Computed values

rev-vdW-DF2 predicts that Mo(NH3)Br* → Mo(NH3)* + Br* on the Mo/N-terminated β-Mo2N(001) surface has a dTS(Mo-Br), breaking bond of 3.26 Å, a TS imaginary mode frequency with a frozen slab (absolute value) of 38 cm^-1, a net charge on the adsorbate at the saddle point (Bader partitioning) of -0.26 e and a zero-point energy correction to the forward activation energy of -0.01 eV.